## the product complex of the gas-phase ligand exchange MoOCl3 + AlH3 → MoH(O)Cl2 + AlH2Cl, doublet
ωB97X-D3(BJ) results
Cl-Al MBO (additional reactant–reactant bond): 0.73
net charge of the first reactant fragment from Hirshfeld population analysis: -0.09 e
summed atomic spin populations Σρ_spin of the reactant 1 fragment: 0.96